Calculated properties

Q: What does DFT-r2SCAN give for the (O_C–P_C) defect complex in 4H-silicon carbide (4H polytype, charge +1, on the C site with 4 Si at 1.89 Å, atom: O with 2 Si at 1.68 to 1.69 Å, part of the defect)?
A: The ground-state q_Bader(O) is -1.66 e.

Task: estimate the r2SCAN+rVV10 result for one CO2 molecule in borophosphosilicate glass with three B and two P to 14 Si (modelled as Si28B6P4O75) (at one cell's bottleneck, in a ring of 8 Si, 1 B, 2 P and 11 O atoms, centred 1.85 Å from the nearest atom of the undisturbed glass, closest contact C to O 2.52 Å) (remark: the glass is a bond-switching model).
Answer: length of the jump through the saddle point 3.3 Å, largest net host-atom displacement for the hop across the barrier 0.2 Å, Em of that single hop from its higher-energy site (coarser settings) 0.32 eV and single-hop migration barrier from the deeper site (coarser settings) 0.44 eV

Task: estimate the a collision-limit estimate on ωB97M-V//PBE0-D3(BJ) result for the gas-phase reaction WF2(OH)4 → WF2(OH)3 + OH (remark: not checked against measurements).
Answer: log10 of the upper limit to the high-pressure-limit rate constant (s⁻¹) at 200 °C -19.3, log10 of the upper limit to the high-pressure-limit rate constant (s⁻¹) at 300 °C -12.8 and log10 of the upper limit to the high-pressure-limit rate constant (s⁻¹) at 400 °C -8.2

Q: What does ωB97M-V//ωB97X-D3(BJ) give for gas-phase fragmentation of the CH₂Cl⁻ anion to H⁻ and neutral CHCl (remark: not checked against measurements; a ground state's spin is unsure)?
A: The 0 K dissociation energy is 4.19 eV.

Q: What does DFT-PBEsol give for Pca2₁ Hf₀.₅Zr₀.₅O₂ with 6.25% Y on cation sites, compensated by vacancies on 1.56% of O sites ((111) growth plane, +3% biaxial strain, disorder represented by a single quasi-random Hf₁₅Zr₁₅Y₂O₆₃ supercell) (remark: not checked against measurements)?
A: The mean static relative permittivity at constant strain is 32.0, the out-of-plane static dielectric constant at fixed strain is 30.5, the average ion-clamped dielectric constant ε∞ is 5.21, the clamped static relative permittivity along a (long axis) is 23.0, the static dielectric constant along b at fixed strain is 33.0 and the static dielectric constant along the polar c axis at fixed strain is 40.1.

Q: What does a collision-limit estimate on ωB97M(2)//PBE0-D3(BJ) give for the gas-phase reaction LaCp3(NMe3) → LaCp3 + NMe3 (remark: not checked against measurements)?
A: The log10 of the upper limit to the high-pressure-limit rate constant (s⁻¹) at 200 °C is 9.9, the log10 of the upper limit to the high-pressure-limit rate constant (s⁻¹) at 300 °C is 11.4 and the log10 of the upper limit to the high-pressure-limit rate constant (s⁻¹) at 400 °C is 12.4.

Task: estimate the BEEF-vdW on rescaled rev-vdW-DF2 geometries result for Al_Si in tetragonal MoSi₂(110) (Mo/Si termination, site depth 4.5 Å) (remark: the same calculation in rev-vdW-DF2 missed its lab check on pure metals).
Answer: ΔE_sub (Al from Al(s), Si to Si(s)) 0.17 eV

Task: estimate the r2SCAN+rVV10 result for Mn adatom on a free-standing 1T-HfSe₂ monolayer containing a single top-layer Se vacancy (as adsorbed, incident from above) (remark: the spin state depends on the k-mesh).
Answer: Hirshfeld magnetic moment of Mn 4.43 μB and spin moment of the whole cell (N↑ − N↓) 3 μB

Q: What does LAK ΔSCF on r2SCAN geometries give for a Zn atom (with a share of the trapped electrons; neighbours O at 1.94, 1.99 and 2.03 Å; nearest metal In at 2.56 Å; 1.8 Å from the defect) at an O vacancy (charge 0; the missing O was bonded to 2 In and 2 Zn; nearest metals Zn at 1.8 Å, In at 1.9 Å, Zn at 2.2 Å, In at 2.5 Å and In at 2.9 Å) in non-crystalline In–Ga–Zn oxide with [In]:[Ga]:[Zn] = 2:1:2 (remark: not checked against measurements; a learned potential made the glass; it may ionize in a larger cell)?
A: The Zn 2p XPS binding energy shift vs. the mean over Zn atoms in the defect-free film is -0.27 eV.

Task: estimate the DFT-HSE06 result for an O vacancy with 2 La substituting for 2 neighboring Hf near the a-HfO₂/a-In₃GaZn₂O₈ interface (at a depth of 0.1 Å in amorphous HfO₂ from interface 1) (remark: one site in one model; shallow levels aren't counted).
Answer: equilibrium trap charge state with EF at Ev of a-In₃GaZn₂O₈ 2 e and stable charge state with the Fermi level at the conduction band minimum of a-In₃GaZn₂O₈ 0.00 e

Q: What does DFT-r2SCAN give for an extra Mg atom in amorphous Ti42Si8N50 (relaxed from the largest voids, mean over sites) (remark: a learned potential made the glass)?
A: The QB(Mg) at the TS of the lowest-Ea hop is 1.68 e, the volume of the Bader basin of Mg at the easiest hop's saddle is 5.4 Å³, the magnetic moment of Mg at the saddle point of the jump with the lowest migration barrier is 0.0 μB and the nearest-neighbor distance of Mg at the saddle point of the lowest-barrier hop is 2.00 Å.

Q: What does DFT-r2SCAN give for a free-standing 0.4 nm thick (010) film of Ru₂Si (Pnma) (2-layer slab) (remark: this method missed its lab check on elements' work functions)?
A: The electron work function is 4.69 eV.

Task: estimate the B2GP-PLYP-D3(BJ)//ωB97X-D3(BJ) result for the reaction IrCl(NH₂)(g) + e⁻ → IrCl⁺(g) + NH₂(g) + 2e⁻ (remark: not checked against measurements; a ground state's spin is unsure; spin-contaminated).
Answer: thermodynamic energy threshold E_thr at 0 K 12.51 eV

Task: estimate the DFT-r2SCAN result for an O atom (bonded to 3 Ga; to 2 Ga without the defect; 3.04 Å from the defect) at an O vacancy (charge 0; the missing O was bonded to 3 Ga; nearest metals Ga at 1.7 Å, Ga at 1.9 Å, Ga at 3.1 Å, Ga at 3.2 Å and Ga at 3.7 Å) in amorphous Ga₂O₃ (remark: such values missed their lab check; a learned potential made the glass; includes a lasting rearrangement of the glass).
Answer: C_Q(¹⁷O) -5.20 MHz and η (EFG) 0.88

Q: What does ωB97M-V/SMD//B3LYP-D4 with 12 explicit outer waters give for [Al(H₂O)₆]³⁺(aq) + NO₂⁻(aq) ⇌ [Al(NO₂)(H₂O)₅]²⁺(aq) + H₂O (ligand, in any protonation state: nitrite) (remark: this method missed its lab check; the method's mean absolute error on like measurements is 1.8 log units)?
A: The lg K for complex formation at 25 °C is 1.6 and the standard reaction Gibbs energy at 25 °C is -9.0 kJ mol⁻¹.

Task: estimate the r2SCAN on PBEsol geometries result for Al on Cu's site at the 1/2⟨110⟩ 60° dislocation in Cu (Fm-3m) (Burgers vector 1/2⟨110⟩, line along ⟨110⟩, glide plane (111), one defect per 7.6 Å of line) (remark: this method missed its lab check).
Answer: binding energy to the dislocation (positive = attractive) 0.10 eV

Q: What does DFT-HSE06 give for the (Al_Si–Pt_Si) defect complex in Si (silicon) (charge 0, spin 1/2, about C1 symmetry, nucleus: Si with 4 Si at 2.35 to 2.36 Å, 3.78 Å from the atom with the most spin)?
A: The net spin within the atom's Voronoi cell is 0.025 electrons, the s contribution to the site's PAW-sphere spin magnetisation is 0.002 electrons, the p-orbital spin population in the atom's PAW sphere is 0.010 electrons and the d-projected spin magnetization within the atom's PAW sphere is 0.001 electrons.

Q: What does rev-vdW-DF2 give for the reaction Ti(CH3NCH2)(N(CH3)2)Cl2* → Ti(N(CH3)2)Cl2* + CH3NCH2* on N/Ti-terminated TiN(100)?
A: The titanium-carbon distance in the activated complex (bond being broken) is 3.49 Å, the imaginary frequency of the transition state (magnitude, rigid slab) is 45 1/cm, the total net Bader charge of the adsorbed species in the TS geometry is -0.71 e and the zero-point vibrational energy correction to the forward reaction barrier is -0.03 eV.

Q: What does B2GP-PLYP-D3(BJ)//ωB97X-D3(BJ) give for gaseous TaCl3(OEt) (name: trichloro(ethoxo)tantalum) (remark: not checked against measurements)?
A: The vertical ionization energy is 6.98 eV, the ionization energy (adiabatic) is 6.18 eV, the vertical EA is 0.66 eV, the adiabatic electron affinity is 1.46 eV and the vertical electron detachment energy of the anion is 2.24 eV.

Task: estimate the LAK ΔSCF on r2SCAN geometries result for an O atom (of a hydroxyl; neighbours In at 2.14 Å (which has 6 O), In at 2.17 Å (6 O), In at 2.20 Å (5 O); H at 1.044 Å; 1.04 Å from the defect) at interstitial H (charge +1; as a hydroxyl; nearest metals In at 2.5 Å, In at 2.6 Å, In at 2.7 Å, In at 2.7 Å and In at 2.7 Å) in amorphous In₂O₃ (remark: a learned potential made the glass; without the cell's charged background, about 0.2 eV higher per unit of positive charge).
Answer: O 1s XPS binding energy shift vs. the mean over O atoms in the defect-free film 1.12 eV

Q: What does ωB97M-V//ωB97X-D3(BJ) give for the gas-phase dissociation ZrCl4(CO)⁻ → ZrCl3(CO)⁻ + Cl (remark: not checked against measurements)?
A: The 0 K dissociation energy is 4.15 eV.

Q: What does rev-vdW-DF2 give for CHC overlayer on Al₃Sc(111) with both Al and Sc exposed (periodic surface cell of 1.16 square nanometres) (remark: not checked against measurements; the surface itself rearranges; at best metastable in rev-vdW-DF2; lies above a mixture of thinner and denser layers in rev-vdW-DF2; may be far too high, as forms that rebuild the surface were set aside)?
A: The adsorbate formation energy averaged over the layer, 7.7 nm⁻², with chemical potentials set by CH₄(g) and H₂(g) is 3.39 eV.

Task: estimate the DFT-r2SCAN result for O on N's site next to O on N's site in wurtzite AlN (P63mc) (charge -2) (remark: leaves out electrons in basins with no nucleus).
Answer: Bader charge on a single N atom at 2.9 Å from the defect centre -2.42 e, q_Bader(N) averaged over 2 atoms 3.3 Å from the defect center -2.40 e, Bader charge on a single Al atom at 3.3 Å from the defect centre 2.41 e, Bader charge on a single Al atom at 3.4 Å from the defect centre 1.98 e, Bader charge on a single N atom at 3.8 Å from the defect centre -2.38 e and Bader charge on a single N atom at 4.1 Å from the defect centre -2.40 e

Task: estimate the DFT-r2SCAN result for the Sn_Al defect in ordered Sc₀.₁₂₅Al₀.₈₇₅N (Cm) (ordered alloy, Wyckoff position 2a, coordinated by 4 N at an average distance of 1.91 Å).
Answer: number of unpaired electrons in the +1 charge state 0.0, number of unpaired electrons in the 0 charge state 1, number of unpaired electrons in the -1 charge state 0.0, number of unpaired electrons in the -2 charge state 1, Sn site-projected magnetic moment inside the PAW augmentation sphere, defect charge 0 0.17 μB and Sn site-projected magnetic moment inside the PAW augmentation sphere, defect charge -2 0.15 μB

Task: estimate the HSE06 on r2SCAN geometries result for a Zn atom (bonded to 4 O; 3.48 Å from the defect) at an O vacancy (charge 0; the missing O was bonded to 3 In and 1 Ga; nearest metals In at 2.0 Å, Ga at 2.0 Å, In at 2.2 Å, In at 2.5 Å and Zn at 3.5 Å) in low-density amorphous InGaZnO₄ (4.75 g/cm³) (remark: such values missed their lab check; a learned potential made the glass).
Answer: ⁶⁷Zn quadrupole coupling constant (C_Q) -16.8 MHz

Q: What does PBE0-D3(BJ)/SMD//B3LYP-D4 with 12 explicit outer waters give for the aqueous ligand substitution [WOF₄(OH)]⁻ + HF → [WOF₅]⁻ + H₂O (remark: not checked against measurements, and ωB97M-V/SMD's mean absolute error on binding constants is 1.8 log units)?
A: The log K value for the reaction at 25 °C is -0.6.

Q: What does r2SCAN ΔSCF give for the (Cl_Se–N_Se) defect complex in 2H-tungsten diselenide (P6₃/mmc) (2H polytype, at the measured lattice, charge 0, atom: W with 1 N at 2.00 Å, 4 Se at 2.52 to 2.54 Å and 1 Cl at 2.54 Å, 2.0 Å from the defect) (remark: such values missed their lab check, which had only other elements)?
A: The ΔBE(W 4f) vs. defect-free bulk is 0.38 eV, the initial-state term of ΔEB(W 4f) (defective minus perfect crystal) is 0.36 eV and the final-state term of the W 4f CLS (referenced to the defect-free bulk) is 0.02 eV.

Task: estimate the transition-state theory on ωB97M-V//r2SCAN+rVV10 result for HfCl4 adsorbed on a full inhibitor layer of ethanol (bound by EtOH + OH* → C2H5O* + H2O; 4.7 per nm²) on a-Ta₂O₅ (4.7 OH/nm²) (lateral cell area 1.27 nm², under 10 Pa of gas) (remark: not checked against measurements; one patch of a glass that a learned potential made; the slab has a lower form; with estimated vibrations).
Answer: log10 of the equilibrium fractional coverage of the molecular (non-dissociated) precursor state at 250 °C, ignoring its reactions -8.7

Task: estimate the DFT-HSE06 result for the Mg_Al defect in YAl₃N₄ (Cm) (ordered alloy, Wyckoff position 2a, coordinated by 4 N at an average distance of 1.95 Å) (remark: this charge state isn't settled).
Answer: r_min(Mg–N), charge state q = +3 2.03 Å, magnitude of the Mg displacement from its lattice site for defect charge +3 0.83 Å, r_min(Mg–N), charge state q = +2 2.01 Å and magnitude of the Mg displacement from its lattice site for defect charge +2 0.66 Å

Task: estimate the PBE0-D3(BJ)//ωB97X-D3(BJ) result for the gas-phase dissociative electron attachment e⁻ + V(NMe2)3 → V(NMe2)2 + NMe2⁻ (remark: not checked against measurements).
Answer: thermodynamic energy threshold E_thr at 0 K 2.57 eV

Task: estimate the HSE06 ΔSCF on r2SCAN+rVV10 geometries result for a C atom (in C2H4; bonded to 2 H and C, and to Si of the surface) of reacted C2H4 (inserted into a surface Si-N bond) on amorphous Si₃N₄ (NH₂: 4.3 nm⁻², NH: 4.3 nm⁻²) (areal coverage of 0.86 per square nanometer) (remark: its lab check passed, but had no case like this; one small patch, and a learned potential made the glass; the surface is metastable, as it has a lower form; other products may be lower).
Answer: C 1s core ionization energy (relative to the vacuum level of the surface with no adsorbate, calibrated using one experimental peak) 287.97 eV

Q: What does PBEsol on HSE06 geometries give for the (C_Al–Hᵢ) defect complex in corundum (aluminum oxide) (charge +1, spin 1/2, about C1 symmetry, nucleus: Al with 6 O at 1.82 to 2.22 Å, 3.23 Å from the atom with the most spin) (remark: this charge is never the stable one)?
A: The ²⁷Al CQ is 5.38 MHz and the net spin within the atom's Voronoi cell is 0.008 electrons.